{"formula": "Cu2PbO2", "sg": "#15", "case": "-2.25% biaxial strain parallel to (001)", "xc": "revPBE+D3(BJ)", "electron effective mass [m0]": 0.41}
{"formula": "MgSn2O3", "case": "two-dimensional structure", "xc": "HSE06@PBE", "E_vac − E_VBM [eV]": 5.55}
{"formula": "Co3NiSi8", "sg": "#12", "case": "uniaxial [010] strain of -0.5%", "xc": "DFT (LDA)", "calculated band gap [eV]": 0.00}
{"formula": "GeSi2O6", "sg": "#5", "case": "-2% biaxial strain parallel to (001)", "xc": "HSE06@PBE", "calculated band gap [eV]": 6.76}
{"formula": "CuAuTe2", "sg": "R-3m", "xc": "r2SCAN+D3(BJ)-ATM+SOC", "density of electronic states g(E) within roughly 0.2 eV on either side of the Fermi level [states/eV per atom]": 0.465, "Fermi-surface average of v_F [10⁵ m/s]": 8.364}
{"formula": "Cd2Mg2ZnTe5", "sg": "#160", "xc": "DFT-PBEsol", "volume per atom [Å3/atom]": 32.6}
{"formula": "WMoSe3Te", "sg": "#156", "case": "uniaxial [11-20] strain of -2.25%", "xc": "DFT (LDA)", "remark": "doubtful", "electron effective mass [m0]": 0.50}
{"formula": "Ba2ZrPbO6", "sg": "#87", "case": "+0.8% biaxial strain parallel to (001)", "xc": "DFT (r2SCAN)", "remark": "doubtful", "direction-averaged hole mass m_h (harmonic mean) [m0]": 1.835}
{"formula": "HfN", "sg": "#194", "case": "uniaxial [0001] strain of -1.2%", "xc": "DFT-PBE", "density of electronic states g(E) within roughly 0.2 eV on either side of the Fermi level [states/eV per atom]": 0.248, "total energy per atom referenced to zero strain [meV atom⁻¹]": 2.750, "applied uniaxial stress (σ > 0 for tension) [GPa]": -6.317}
{"formula": "Rb2ScAgBr6", "sg": "P4/mmm", "case": "P4/mmm order with 67% unlike pairs", "xc": "DFT-PBE", "theoretical density [g/cm³]": 3.890, "mean NN distance [angstrom]": 2.906}
{"formula": "WSeTe", "case": "two-dimensional structure", "xc": "PW91", "remark": "doubtful", "E_vac − E_VBM [eV]": 4.66}
{"formula": "GaB5As6", "sg": "#25", "case": "uniaxial [001] strain of -3%", "xc": "r2SCAN+D3(BJ)", "total energy per atom referenced to zero strain [meV atom⁻¹]": 9.227, "applied uniaxial stress (σ > 0 for tension) [GPa]": -6.474}
{"formula": "Sn3Ge3Si4", "sg": "#44", "case": "uniaxial [010] strain of +1.5%", "xc": "r2SCAN+rVV10", "density of electronic states g(E) within roughly 0.2 eV on either side of the Fermi level [states/eV per atom]": 0.081}
{"formula": "ScInN2", "sg": "#12", "case": "+0.8% biaxial strain parallel to (001)", "xc": "DFT-PBEsol", "electron effective mass [m0]": 0.16}
{"formula": "Pt5SSe6Te3", "sg": "#156", "case": "+0.5% biaxial strain parallel to (0001)", "xc": "rev-vdW-DF2", "calculated band gap [eV]": 0.00}
{"formula": "TaVSe5", "sg": "#6", "xc": "HSE06+D3(BJ)", "remark": "doubtful: the step to a band edge, which was taken from another method's bands, may not hold here", "calculated band gap [eV]": 0.00}